Simulation summary

[r2SCAN+rVV10 with HSE06 band edges] MoS2 on phosphorene: CBM of MoS2 relative to phosphorene = -0.301 eV
[r2SCAN+rVV10] Y(0001) on a LiYF4(101) substrate: interface distance d_int = 1.71 Å